Compound & Case & Method & Remark & Rate constant at 200 °C expressed as log₁₀(k/s⁻¹) & Rate constant at 300 °C expressed as log₁₀(k/s⁻¹) & Rate constant at 400 °C expressed as log₁₀(k/s⁻¹) \\
\hline
inward diffusion of N on Si/Ti-terminated TiSi2 (C54) (131) & lattice constants a < b < c, 1.4 N per nm², inward diffusion, most stable site on the surface to most stable site up to 2.15 Å deep & r²SCAN+rVV10 + harmonic transition-state theory on rescaled rev-vdW-DF2 geometries and vibrations & not checked against measurements & -2.7 & 0.0 & 2.0 \\
outward O diffusion at RuAl(110) (Al/Ru termination) & weakest-bound of 4 O adatoms per supercell (5.3 atoms/nm²), from its preferred site 2.15 to 4.3 Å below the surface to its preferred subsurface site in the top 2.15 Å, others still adsorbed & rev-vdW-DF2 + harmonic transition-state theory & not checked against measurements & 1.5 & 3.5 & 4.9 \\
inward diffusion of O at the Ru(10-10) surface & the most weakly bound atom of an adsorbed layer of 10.1 O atoms/nm² (7 per cell), with the others left on the surface, from its most stable site up to 2.15 Å deep to that 2.15 to 4.3 Å deep & rev-vdW-DF2 + harmonic transition-state theory & not checked against measurements; the saddle leads to a state with another adatom moved & -8.3 & -4.6 & -1.9 \\
inward diffusion of N at the Cu(100) surface & the most weakly bound atom of an adsorbed layer of 5.1 N atoms/nm² (3 per cell), with the others left on the surface, from its most stable site on the surface to that up to 2.15 Å deep & RPBE + harmonic transition-state theory on rescaled rev-vdW-DF2 geometries and vibrations & not checked against measurements; metastable, as a structure with two adatoms bonded lies lower & -2.7 & 0.0 & 1.9 \\
inward migration of Cl at the TaSi2(10-12) surface with Si termination & 1.0 chlorine atoms nm⁻², surface to subsurface (depth ≤ 2.15 Å), most stable site in each region & r²SCAN+rVV10 + harmonic transition-state theory on rescaled rev-vdW-DF2 geometries and vibrations & not checked against measurements; a host atom moved far off its site; the saddle leads to a state with a displaced host atom & -65.4 & -51.8 & -42.2 \\